First-principles data

With r2SCAN+rVV10, we obtain for a freestanding Hf0.5Zr0.5O2 membrane with (001) faces and 6 cation layers, derived from the polar oIII polymorph (Pca2_1) (polarization along the c axis, alternating Hf/Zr layers, NH2⁻ added to the positive side and H⁺ to the negative side, 1 of each per 26 Å² surface cell) (remark: not checked against measurements) an avg. O bond length (O CN = 2, negative polar face) of 2.01 Å, an avg. O Bader charge (bound to 2 cations, negative polar face) of -1.24 e, an avg. O bond length (O CN = 3, negative polar face) of 2.17 Å, an avg. O Bader charge (bound to 3 cations, negative polar face) of -1.35 e, an average bond length of OH coordinated to 2 cations on the negatively polarized surface of 2.18 Å and an average Bader charge of OH coordinated to 2 cations on the negatively polarized surface of -0.68 e.
With PBEsol on HSE06 geometries, we obtain for a nearest-neighbor Sn_Si–C_O pair in alpha-quartz SiO2 (P3221, No. 154) (charge +1, spin 1/2, about C1 symmetry, nucleus: O with 1 C at 1.42 Å, 1 Si at 1.70 Å and 1 Sn at 2.30 Å, part of the defect, 1.42 Å from the atom with the most spin) (remark: this charge is never the stable one) a ¹⁷O hyperfine coupling (A_xx + A_yy + A_zz)/3 of 2.08 MHz, an anisotropic ¹⁷O hyperfine coupling constant b (A∥ = a + 2b) of -9.36 MHz, an e²qQ/h for ¹⁷O of -8.22 MHz and a spin-up minus spin-down electron count in the atom's Voronoi cell of 0.059 electrons.
Calculations on ZrO2 in the antipolar Pbca structure with a cation-site Te doping level of 6.25% (zero stress, one Zr30Te2O64 special quasirandom structure (SQS)) with PBEsol (remark: not checked against measurements) yield a pseudocubic lattice parameter, shortest axis of 5.040 Å, an intermediate pseudo-cubic cell parameter of 5.092 Å and a long-axis lattice parameter of the pseudocubic cell of 5.262 Å.
With RPBE//r2SCAN+rVV10, we obtain for the removal of one surface atom as H2O(g) on hydroxylated rutile SnO2(110), with 4.7 terminal OH and 4.7 bridging OH per nm², after adsorbing 4.7 HCl per nm² (1.29 nm² supercell) (remark: not checked against measurements; an upper bound; sensitive to the slab's thickness) a removal energy at the easiest site found, with any ligands taken from the surface of 0.49 eV.
With RPBE ΔSCF on r2SCAN+rVV10 geometries, we obtain for a Cl atom (bonded to 3 Mo of the surface) of reacted MoO2Cl2 (split into ClMo (on Mo), 2 × O (on Mo) and Cl (on Mo)) on bare Mo(110) (coverage 0.89 per nm²) (remark: not checked against measurements; other products may be lower) a Cl 2p3/2 binding energy plus the adsorbate-free surface's work function minus the 2p3/2 binding energy of Cl bonded to Mo in gaseous MoO2Cl2 of -2.62 eV.
Calculations on an Al_Zr center in monoclinic ZrO2 (P21/c, No. 14) (spin state with total moment 1 μB for defect charge 0 and 0 μB for defect charge -1) with HISS (remark: the same atoms are lower as another defect; the carrier changes its orbital on the way; such barriers missed their lab check, and real ones can be far lower) yield a classical activation energy for electron capture at charge 0, from the CC diagram of 2.17 eV and a Marcus activation energy for electron capture by the defect in charge state 0 of 1.44 eV.
With PBEsol + Boltzmann transport with a constant mean free path, we obtain for Ba3Cd2As4 (C2/m, No. 12) (r2SCAN-optimized geometry with lattice parameters b < c < a) (remark: not checked against measurements; without dispersion, so weakly bound layers or chains may lie too far apart; its Fermi surface is small, so slight doping could change this greatly; it has a gap, or nearly one, in some functional, so may be no metal) an orbital magnetoresistance with the field perpendicular to the current (three-axis average, field × mean free path = 100 T nm) of 7.7 %, an orbital magnetoresistance with the field perpendicular to the current (three-axis average, field × mean free path = 1000 T nm) of 170 %, a longitudinal orbital magnetoresistance Δρ/ρ at Bℓ = 100 T nm, averaged over three axes of 5.2 % and a longitudinal orbital magnetoresistance Δρ/ρ at Bℓ = 1000 T nm, averaged over three axes of 67 %.
Calculations on a threefold-coordinated Si atom (O_3≡Si•) near the interface of SiO2 on Si(001) (model 4) (d_int = 3.8 Å (in a-SiO2, from interface #1)) with HSE06 (remark: one site in one model; this method missed its lab check) yield an effective electron correlation energy, U_eff, of the defect in charge state 0 of 0.83 eV.
Calculations on CoCp2 adsorbed on Co/Si-terminated CoSi(100) with detailed balance with unit sticking on rev-vdW-DF2 (remark: this method missed its lab check on binding energies) yield a log10 of the thermal desorption rate constant k_des in s⁻¹ at 200 °C of 4.0, a log10 of the thermal desorption rate constant k_des in s⁻¹ at 300 °C of 6.4 and a log10 of the thermal desorption rate constant k_des in s⁻¹ at 400 °C of 8.1.
Calculations on the reaction P-O + H2 → P-H + H-O of one molecule with one P-O bond in amorphous Si28B6P4O75 (BPSG, 3 B : 2 P : 14 Si) (at the saddle point for cleavage of one representative 1.56 Å bond between the attacked P, bound to 4 O, and the leaving O, bridging 1 P and 1 Si at 147°) with r2SCAN+rVV10 (remark: the glass is a bond-switching model; the highest of 2 saddles; the H passes by way of another atom; a higher saddle may lie on the way) yield a magnitude of the imaginary frequency with all other glass atoms fixed of 1516 cm⁻¹, a P–O distance (attacked atom to leaving atom) of 1.60 Å, a distance between the attacked P and the attacking H of the molecule of 1.74 Å, a H···H distance (attacking atom of the molecule to transferred atom) of 1.05 Å and an O(leaving)–H(transferred) distance of 3.13 Å.
With r2SCAN on HSE06 geometries, we obtain for a nearest-neighbor V_Ga–F_N pair in α-GaN (charge +1, spin 1, about Cs symmetry, nucleus: Ga with 4 N at 1.88 to 1.99 Å, 3.29 Å from the atom with the most spin, mean of 2 alike) (remark: the ground state is unsure; the isotropic part lacks core polarization; in a test radical the isotropic part was over 25% off the all-electron value) a gallium-69 contact hyperfine constant of -17.2 MHz and a Ga-69 dipolar hyperfine constant A_dip (A∥ = A_iso + 2A_dip) of 0.36 MHz.
With r²SCAN, we obtain for orthorhombic Y3Ge5 (r2SCAN cell and atomic positions, with b > c > a) a Fermi velocity averaged over the Fermi surface of 4.51 ×10⁵ m/s.
With harmonic transition-state theory on rev-vdW-DF2, we obtain for SiH3N(C(CH3)(NCH(CH3)2))(CH(CH3)2)* dissociation on Si-terminated NiSi2(111) (forming SiH2N(C(CH3)(NCH(CH3)2))(CH(CH3)2)* + H*) (remark: this method missed its lab check on barriers) a decadic logarithm of the forward rate coefficient in s⁻¹ at 200 °C of 3.3, a decadic logarithm of the forward rate coefficient in s⁻¹ at 300 °C of 4.5, a decadic logarithm of the forward rate coefficient in s⁻¹ at 400 °C of 5.4, a log10 of the reverse rate constant in s⁻¹ at 300 °C, per site at unit coverages of -3.4 and a log10 of the reactive sticking coefficient at 300 °C of -8.5.
With r²SCAN, we obtain for an In atom (neighbours O at 2.13, 2.14, 2.19, 2.19, 2.27 and 2.37 Å; nearest metal Zn at 2.87 Å; 4.28 Å from the defect) at an O vacancy (charge +1; the missing O was bonded to 1 In and 2 Zn; nearest metals Zn at 1.8 Å, In at 2.0 Å, Zn at 2.3 Å, Zn at 3.4 Å and Zn at 3.5 Å) in In-Zn-O in the amorphous phase (In:Zn at. ratio 1:1) (remark: a learned potential made the glass; this form is never the stable one in HSE06) an atomic s spin population ρ_s in the PAW sphere of -0.001 electrons, a l = 1 projected spin population in the atom's PAW augmentation sphere of -0.002 electrons and a d-orbital spin population in the atom's PAW sphere of 0.000 electrons.
Calculations on gaseous TaCl5(PMe3) with PBE0-D3(BJ) yield a dipole moment of 6.03 D, an ε_HOMO of -7.92 eV, a theoretical H-L gap of 4.88 eV, a ZPE of 319.1 kJ mol⁻¹, a standard molar entropy at 298 K of 556 J/(mol K) and a harmonic vibrational frequency of the most intense IR band of 349 cm⁻¹.
With RPBE//rev-vdW-DF2, we obtain for the reaction (CH3)2NNH2(g) → N2(g) + 2 CH4(g) (remark: not checked against measurements) an electronic contribution to the reaction energy of -2.30 eV, a reaction free energy at 200 °C with each gas at 1 bar of -3.86 eV, a reaction free energy at 300 °C with each gas at 1 bar of -4.13 eV and a reaction free energy at 400 °C with each gas at 1 bar of -4.41 eV.
With ωB97M-V//ωB97X-D3(BJ), we obtain for gas-phase H⁻ elimination from NHF⁻ (a complex of weakly interacting fragments) to form NF (remark: not checked against measurements) a dissociation energy at 0 K of 3.61 eV.
Calculations on the reaction Al* + 3 F* + 3 SiH4(g) → Al vacancy + AlH3(g) + 3 SiH3F(g) at a top Al atom (originally bonded to 5 F) on (11-20)-oriented α-AlF3 (1.39 nm² supercell) with r2SCAN+rVV10 (remark: this method missed its lab check on which materials etch) yield an overall reaction energy per atom removed of 6.15 eV.
With ωB97M-V//ωB97X-D3(BJ), we obtain for gaseous BFBr (name: bromofluoroboron) a bromine 4p content of the orbital containing the added electron in the relaxed negative ion of 42 %, a boron 2s content of the orbital containing the added electron in the relaxed negative ion of 33 %, a boron 2p content of the orbital containing the added electron in the relaxed negative ion of 17 %, a fraction of the relaxed anion's excess-electron orbital outside the occupied free-atom shells of 5 % and a r_rms (added-electron orbital, anion at its optimized geometry) of 2.0 Å.
With r2SCAN+rVV10, we obtain for zinc blende GaN with Yb on 4.17% of the cation sites (stress-free, one quasi-random Ga46Yb2N48 cell) an effective coordination number around Ga of 4.0, an average bond length of Ga of 1.948 Å, an effective coordination number around Yb of 4.0, an average bond length of Yb of 2.151 Å, an effective coordination number around N of 4.0 and an average bond length of N of 1.952 Å.
With PBEsol ΔSCF on r2SCAN+rVV10 geometries, we obtain for a Cl atom (in Cl4MoO; bonded to Mo, and to Hf of the surface) of reacted MoOCl4 (split into Cl3MoO (on O) and Cl (on Hf)) on amorphous HfO2 with 6.7 OH per nm² (coverage 0.84 per nm²) (remark: its lab check passed, but had no case like this; one small patch, and a learned potential made the glass; other products may be lower) a Cl 2p3/2 binding energy (referenced to the vacuum level of the adsorbate-free surface, calibrated to one measured line) of 202.83 eV.
With HISS, we obtain for N on O's site in amorphous InGaZnO4 (remark: a learned potential made the glass; not checked against measurements, and a related check on crystals missed; a single hole may be bound too weakly) a std. dev. of the charge-state transition level ε(+1/0) over sites of 0.43 eV, a std. dev. of the charge-state transition level ε(0/-1) over sites of 0.34 eV, a standard deviation across defect sites of the +1/0 thermodynamic transition level measured from the valence band edge of 0.45 eV and a standard deviation across defect sites of the 0/-1 thermodynamic transition level measured from the valence band edge of 0.35 eV.
Calculations on the asymmetric tilt GB with tilt axis [110], misorientation angle 70.5° and boundary planes (0 0 1) and (-2 2 1) in CsCl-type RuAl with LAK + Landauer transport (remark: the same calculation in r2SCAN missed its lab check on pure metals' clean boundaries; without spin, though a magnetic state lies lower) yield a resistance–area product (RA) of 1.83 fΩ m², a 1 − T̄ for electrons incident from the (0 0 1) grain (T̄ = mean transmission probability) of 69.3 %, a 1 − T̄ for electrons incident from the (-2 2 1) grain (T̄ = mean transmission probability) of 71.7 % and a Landauer G/A of 0.3864 ×10¹⁵ S/m².
Calculations on the gas-phase dissociative ionization e⁻ + SnMe3(Me-amd) → SnMe2(Me-amd) + CH3⁺ + 2 e⁻ (Me-amd: N,N'-dimethylacetamidinato) with PBE0-D3(BJ)//ωB97X-D3(BJ) (remark: not checked against measurements) yield a thermochemical threshold E_th(0 K) of 12.77 eV.
Calculations on the reaction TaCp(NH)(CO)* → TaCpN(CO)* + H* on N-terminated ε-TaN(10-11) with RPBE//rev-vdW-DF2 (remark: this method puts whole depositions too far uphill) yield a reaction energy relative to isolated adsorbed species, without coadsorbate interactions of -0.32 eV.
With r2SCAN+rVV10, we obtain for methoxytrimethylsilane adsorbed on bare Cu(111) (0.88 nm² cell) a shortest adsorbate–surface O–Cu distance (O of the adsorbate, Cu of the surface) of 2.41 Å and a Bader net charge of the adsorbate of -0.05 e.
With r2SCAN ΔSCF on r2SCAN+rVV10 geometries, we obtain for a C atom (in C4H10AlO; bonded to 3 H and Al, and to Al of the surface) of reacted AlMe2(OiPr) (split into C4H10AlO (on Al and O) and CH3 (on Al)) on clean (0001) face of Al2O3 in the alpha phase (surface concentration Γ = 0.73 nm⁻²) (remark: its lab check passed, but had no case like this; other products may be lower) a C 1s binding energy (referenced to the vacuum level of the adsorbate-free surface, calibrated to one measured line) of 289.76 eV.
Calculations on gaseous SiMe(NH2)3 (name: triamino(methyl)silane) with binary-encounter-Bethe (BEB) theory on Hartree-Fock orbitals with an ωB97M-V threshold (remark: not checked against measurements) yield an electron-impact TICS at 70 eV of 13.5 Å², an electron-impact TICS at 100 eV of 13.2 Å², an electron-impact TICS at 200 eV of 10.5 Å², an electron-impact TICS at 500 eV of 6.21 Å² and an electron-impact TICS at 1000 eV of 3.76 Å².
Calculations on substitutional Ag on the Nb site at the 1/2⟨111⟩ edge dislocation in Nb (Im-3m, No. 229) (Burgers vector b = 1/2⟨111⟩, ξ = ⟨112⟩, glide on (110), linear defect density of 1 per 8.0 Å) with r2SCAN on PBEsol geometries (remark: this method missed its lab check in other metals) yield a segregation energy to the dislocation, sign chosen so that positive means attraction of 0.06 eV.
With r2SCAN+rVV10, we obtain for a supported W_2 cluster on 1L HfS2 (1T polytype) (lowest in energy among the heaped or upright isomers) a minimum W-W interatomic distance in the cluster of 2.22 Å, a nearest-neighbor distance to a surface S atom of 2.36 Å, a cluster charge by Bader (QTAIM) partitioning of 0.87 e, a cluster-projected net spin moment, Hirshfeld scheme of 1.6 μB and an adhesion energy of the cluster to the support, without cluster relaxation energy (positive = attractive) of 3.60 eV.
With rev-vdW-DF2, we obtain for AlHF2 adsorbed on Al-terminated Al3Ta(110) (remark: this method missed its lab check on binding energies) a harmonic ΔG_ads at 200 °C, 10 Pa of -0.78 eV, a harmonic ΔG_ads at 300 °C, 10 Pa of -0.51 eV and a harmonic ΔG_ads at 400 °C, 10 Pa of -0.25 eV.
Calculations on the first transition state in the aqueous oxidation of the Si-Si bond of SiH(OSiH3)2-SiH3 (a cluster model of silicon's native oxide) by H2O2 (3 further explicit waters, etchant at 1 mol/L, multistep oxidation; at this point: Si-O forms and H transfer) with ωB97M-V/SMD//B3LYP-D4 yield a Si(central)–Si(leaving) Wiberg index of 0.91, an IAO partial charge of the central Si of 1.18 e, an IAO-derived partial atomic charge on the Si being displaced of 0.32 e and a Wiberg bond index of the forming Si–O bond of 0.37.